Computed values

| formula | symmetry | theory | result |
|---|---|---|---|
| Li2TaNbO6 | R3 | DFT-PBE | energy of mixing from LiNbO3 and LiTaO3 in the R3c structure 3.136 meV/atom |
| HgCd2Be2Te5 | R3m | DFT-r2SCAN | hole mass (harmonic mean over directions) 0.246 m_e |